{"compound": "loss of one N(CH3)2 ligand from Al(N(CH3)2)2Br* to form Al(N(CH3)2)Br* and N(CH3)2* on aluminum-terminated Al3Ta(110)", "method": "harmonic transition-state theory on r²SCAN+rVV10//rev-vdW-DF2", "remark": "the same calculation in rev-vdW-DF2 missed its lab check on barriers", "log10 of the forward rate constant in s⁻¹ (200 °C)": 2.3, "log10 of the forward rate constant in s⁻¹ (300 °C)": 4.2, "log10 of the forward rate constant in s⁻¹ (400 °C)": 5.6, "log10 of the backward rate constant in s⁻¹ (300 °C, per site at unit coverages)": 7.0, "log10 of the reaction probability per collision from the gas (300 °C)": 0.0}
{"compound": "surface reaction CH2NH* → CH2N* + H* on the Al-terminated γ-TiAl(110) surface", "method": "harmonic transition-state theory on rev-vdW-DF2", "remark": "this method missed its lab check on barriers", "log10 of the forward rate constant in s⁻¹ (200 °C)": 9.9, "log10 of the forward rate constant in s⁻¹ (300 °C)": 10.6, "log10 of the forward rate constant in s⁻¹ (400 °C)": 11.1, "log10 of the backward rate constant in s⁻¹ (300 °C, per site at unit coverages)": 0.2, "log10 of the reaction probability per collision from the gas (300 °C)": 0.0}